Simulation summary

compound	symmetry	functional	calculated smallest direct gap [eV]
BaYNO	Pca2₁	DFT-HSE06	2.942